Simulation summary

With DFT-r2SCAN, we obtain for a 2D sheet of SnMgO₂ (+2% biaxial strain in its plane) an electron effective mass of 0.76 electron masses.